First-principles data

- Ca2WTeO8 (P2/c): r2SCAN volumetric mass density 5.51 g cm⁻³, formation energy with respect to competing phases 27 meV/atom, atomization energy per atom 5.49 eV atom⁻¹
- Cd₂GeI₆ (P3̄m1): r2SCAN+D4 elastic shear modulus 8 GPa, E 21 GPa
- VO (Cmcm): r2SCAN+U B0 183 GPa
- Rb₂NaAsCl₆ (Fm3̄m): r2SCAN+rVV10 volumetric mass density 2.93 g cm⁻³, formation energy with respect to competing phases 25 meV/atom, atomization energy per atom 3.09 eV atom⁻¹
- Sr₅Zr₃F₂₂ (P2₁2₁2): r2SCAN elastic shear modulus 35 GPa, E 92 GPa
- ordered PtTe₁.₅S₀.₅ (P6₃mc): r2SCAN+rVV10 V/N 23.7 Å³ per atom
- W₅O₁₂F₆ (P1): r2SCAN+rVV10 formation energy per atom -2.50 eV atom⁻¹
- ScHf₂N (P3m1), (0001) facet: r2SCAN surface energy 1.79 J/m²